DFT results

O⁻ formation from gaseous RhOCl2 by electron-induced ion-pair dissociation, leaving RhCl2⁺ by ωB97M-V//ωB97X-D3(BJ) (remark: not checked against measurements; unsure, as CCSD(T) disagrees; a ground state's spin is unsure) → thermochemical threshold energy at 0 K 11.99 eV
OSG network (SiCOH) of composition Si27C18O45H54 with 1.5 silicon atoms per CH3 group, reaction Si-CH3 + NH3 → Si-NH2 + CH4 of one molecule with one Si-CH3 bond, at one 1.83 Å bond picked for a low product, with the attacked Si bonded to 3 O and 1 C, and the leaving C to 3 H and 1 Si at angles of 110°, 111° and 113° to the bond by rev-vdW-DF2 on r2SCAN+rVV10 geometries (remark: barely checked against measurements; the glass is a bond-switching model; probably about 0.2 eV too low, to judge by coupled cluster on molecules) → transition-state energy (relative to the free gas and the empty glass) 1.94 eV, activation barrier (from the molecule's lowest state beside the bond) 2.14 eV
am-InGaZnO4, O atom (bonded to 1 Ga and 3 Zn; 3.69 Å from the defect) at interstitial H (charge +1; as a hydroxyl; nearest metals Zn at 2.2 Å, Ga at 2.4 Å, In at 2.7 Å, Ga at 2.8 Å and In at 2.9 Å) by HSE06 on r2SCAN geometries (remark: such values missed their lab check; a learned potential made the glass) → quadrupole coupling C_Q of ¹⁷O -1.51 MHz
PF3 adsorbate on the Al/Co-terminated CoAl(110) facet by detailed balance with unit sticking on r2SCAN+rVV10//rev-vdW-DF2 (remark: the same calculation in rev-vdW-DF2 missed its lab check on binding energies; the slab's lower magnetic state isn't used) → log10 of the desorption rate constant in s⁻¹ (200 °C) -7.7, log10 of the desorption rate constant in s⁻¹ (300 °C) -3.5, log10 of the desorption rate constant in s⁻¹ (400 °C) -0.6
amorphous Si3N4 with 4.3 NH2 and 4.3 NH per nm², MoO2Cl2 adsorbed on a full inhibitor layer of HCOOH (bound by HCOOH + NH2* → CHO2* + NH3; 4.3 per nm²), 1.16 nm² cell by rev-vdW-DF2//r2SCAN+rVV10 (remark: not checked against measurements; one patch of a glass that a learned potential made; the slab has a lower form) → molecular adsorption energy (negative if bound) -0.75 eV
nickel in Fm-3m, solute element Cd at the (100)-oriented free surface, unreconstructed, with the step along [011], on the vicinal (9 -1 1) surface with terraces 11.0 Å wide, one Cd per 7.3 Å of step, with Cd in place of a step-edge Ni atom by PBEsol (remark: converged only to about 0.04 eV) → change in the work function from the clean surface's -0.26 eV
amorphous SiO2 with 4.1 OH per nm², diethyl sulfide adsorbed, 1.45 nm² cell by transition-state theory on ωB97M-V//r2SCAN+rVV10 (remark: not checked against measurements; one patch of a glass that a learned potential made; the slab has a lower form) → Arrhenius activation energy of molecular desorption (250 °C) 0.84 eV, log10 of the rate constant of molecular desorption in s⁻¹ (150 °C) 6.0, log10 of the rate constant of molecular desorption in s⁻¹ (250 °C) 7.9, log10 of the rate constant of molecular desorption in s⁻¹ (350 °C) 9.2, log10 of the rate constant of molecular desorption in s⁻¹ (450 °C) 10.1
gaseous ZnMe(OPh), name: methyl(phenoxo)zinc by B2GP-PLYP-D3(BJ)//ωB97X-D3(BJ) (remark: not checked against measurements) → vertical ionization energy 7.93 eV, adiabatic ionization energy 7.67 eV, adiabatic electron affinity 0.22 eV, anion vertical detachment energy 1.44 eV
Si–N scission of a water-solvated silicon nitride cluster (Si(OH)F2-NHSiH3) by HF in combination with the H3O⁺ cation, 3 further explicit waters, etchant at 1 mol/L, its parts already together, associative path by ωB97M-V/SMD//B3LYP-D4 (remark: this method missed its lab check) → electronic energy of the reactant complex relative to the separated reactants -29.2 kJ/mol, electronic energy of the first transition state relative to the separated reactants (Si-F forms and 2 H transfers) -10.7 kJ/mol, electronic energy of the first intermediate relative to the separated reactants (adduct) -61.0 kJ/mol, electronic energy of the second transition state relative to the separated reactants (2 H transfers) -49.3 kJ/mol, electronic energy of the second intermediate relative to the separated reactants (adduct) -103.1 kJ/mol, electronic energy of the product complex relative to the separated reactants -138.1 kJ/mol
CH3CCH2 adsorbed on Mo(110) by rev-vdW-DF2 (remark: some starts fell apart, so it may be short-lived) → shortest bond from adsorbate C to surface Mo 2.21 Å, shortest bond from adsorbate H to surface Mo 2.03 Å, longest C-H bond length within the adsorbate 1.16 Å, longest C-C bond length within the adsorbate 1.51 Å
gas-phase dissociative ionization e⁻ + FeCpH(CO) → FeCp(CO) + H⁺ + 2 e⁻ by ωB97M-V//ωB97X-D3(BJ) (remark: not checked against measurements) → thermochemical threshold energy at 0 K 15.74 eV
Al2Sc in Fd-3m, Sc on Al's site by r2SCAN → relaxation volume (96-site supercell) 12.2 Å³
zinc-blende GeSi in F-43m, vanadium incorporated on the silicon sublattice, ordered model, charge -1, 2 unpaired electrons, no free-carrier scattering, 1e20 defects/cm³ by r2SCAN + T-matrix and Boltzmann transport (remark: this method missed its lab check on dopants that give free carriers; leaves out scattering by the defect's spin or reorientation; the real, disordered material conducts heat much less well) → mean phonon-defect scattering rate (0.5 THz) 0.026 ns⁻¹, mean phonon-defect scattering rate (1 THz) 0.46 ns⁻¹, mean phonon-defect scattering rate (1.5 THz) 3.1 ns⁻¹, mean phonon-defect scattering rate (2 THz) 20 ns⁻¹, mean phonon-defect scattering rate (3 THz) 130 ns⁻¹, mean phonon-defect scattering rate (4 THz) 71 ns⁻¹
amorphous mixed oxide of indium, gallium and zinc in the atomic proportions 3:2:1, O atom (bonded to 1 In, 1 Ga and 2 Zn; 2.88 Å from the defect) at interstitial H (charge +1; as a hydroxyl; nearest metals Zn at 2.4 Å, Ga at 2.5 Å, In at 2.6 Å, In at 2.9 Å and Ga at 3.0 Å) by r2SCAN (remark: such values missed their lab check; a learned potential made the glass) → quadrupole coupling C_Q of ¹⁷O -2.67 MHz, field-gradient asymmetry η 0.25
amorphous HfO2 bearing 6.7 OH groups per square nanometer, surface Hf atom (bonded to 6 O, and to O of the adsorbate; 2.3 Å below the adsorbate-free surface's top heavy atom; one of 2 alike) beside intact adsorbed acetone, coverage 0.84 per nm² by r2SCAN on r2SCAN+rVV10 geometries (remark: one small patch, and a learned potential made the glass; a bond of the surface opens) → Bader charge of Hf (ground state) 2.67 e, Bader charge of Hf (with the core hole, counting its charge) 2.82 e, range of the initial-state Hf 4f7/2 shifts over the like atoms (highest less lowest) 0.28 eV
pair of neutral Rh and I atoms in vacuum, lowest electronic state found, relative to the separate atoms by scalar-relativistic Hartree-Fock (remark: not checked against measurements) → interaction energy (0.35 Å apart) 8983.7 eV, interaction energy (0.4 Å apart) 6213.5 eV, interaction energy (0.45 Å apart) 4500.0 eV, interaction energy (0.5 Å apart) 3353.4 eV, interaction energy (0.6 Å apart) 1916.4 eV, interaction energy (0.7 Å apart) 1109.3 eV
Bi(OtBu)3 adsorbed on bare Cu(111), coverage 0.67 per nm², intact by vdW-DF2 → shortest bond from adsorbate Bi to surface Cu 2.65 Å
bare NiO(100), etch step *Ni + *OH + HCl(g) → *Ni-Cl + H2O(g) (HCl turning OH into H2O; once the site has reacted with 1 HCl), 1.38 nm² cell by rev-vdW-DF2//r2SCAN+rVV10 (remark: not checked against measurements; a barrierless path may exist; no Hubbard U) → activation barrier (from the adsorbed state) 0.44 eV, transition-state energy (relative to the separated reactants) -0.02 eV, reverse barrier (from the adsorbed products) 0.22 eV
CHCHCHCC* → CHCHCH* + C2* on Al-terminated RuAl(100) by rev-vdW-DF2 (remark: this method missed its lab check; the barrier may be too low, as DFT didn't follow the whole path) → activation barrier from the adsorbed reactant 1.15 eV
amorphous mixed oxide of indium, gallium and zinc in the atomic proportions 1:3:2, Ga atom (bonded to 4 O at 1.80 to 1.85 Å), defect-free, quenched sample 7 by HSE06 on r2SCAN geometries (remark: such values missed their lab check; a learned potential made the glass) → quadrupole coupling C_Q of ⁷¹Ga -9.4 MHz
F in place of one Si atom 4.5 Å below the Si-terminated hexagonal MoSi2(10-11) surface, F relaxes off the site by r2SCAN+rVV10 on rescaled rev-vdW-DF2 geometries (remark: the same calculation in rev-vdW-DF2 missed its lab check on pure metals) → substitution energy (F taken from gaseous HF minus ½ H2, Si returned to solid Si) 3.26 eV
Bi adatom on a freestanding h-BN monolayer by r2SCAN+rVV10 + SOC (remark: such values missed their lab check) → transition level above valence band (0/-1) 4.55 eV, transition level relative to the vacuum level (0/-1) -1.50 eV
perovskite-phase SrTiO3 with In occupying 1 of the Ti sites and F occupying 1 of the O sites in 8 formula units, lowest arrangement found, stress-free, space group P1, pseudocubic axes a ≤ b ≤ c by LDA (remark: not checked against measurements; omits the quantum motion that keeps real SrTiO3 non-polar; includes local shifts around the defects) → mean polar displacement of Ti along a 0.045 Å, mean polar displacement of Ti along b 0.032 Å, mean polar displacement of Ti along c 0.041 Å
rutile TiO2 with 1 Dy for Ti and 1 F for O in 8 formula units, lowest arrangement found, stress-free, space group Cm, the ideal rutile cell's axes a ≤ b, single domain at 0 K and fixed strain by LDA (remark: the same calculation in r2SCAN+rVV10 missed its lab check; a very soft mode makes the permittivity uncertain along one axis; the cell is polar, so this may be a frozen ferroelectric's response; its symmetry isn't settled; undoped rutile TiO2 comes out much too soft) → lowest principal static permittivity 37.3, middle principal static permittivity 63.1, lower bound on the highest principal static permittivity 110